[DFT-PBEsol] KLaZr2Se6 (space group P4/mmm), at 3 GPa: unit-cell parameter a = 5.088 Å, c lattice constant = 10.20 Å, mass density = 5.247 g/cc, mean NN distance = 2.742 Å, min. K–1NN distance = 3.598 Å, first-shell K bond distance (max.) = 3.877 Å
[PBE+D3(BJ)] NbWO₄ (space group #187): mass density = 7.941 g/cc, mean NN distance = 2.061 Å, unit-cell parameter a = 2.895 Å, c lattice constant = 9.817 Å, mean distance d_avg of the 3 nearest atoms from the O site = 2.061 Å
[DFT-PBEsol] TiW3Co8 (space group P-4m2): electronic density of states near the Fermi level (within about 0.4 eV) = 1.531 states/eV per atom, spin polarisation near the Fermi level = -10.16 %, maximum spin magnetic moment on a single atom = 0.367 Bohr magnetons
[vdW-DF-C09] half-Heusler LiZnAs (space group #216): atomic volume = 17.4 Å3/atom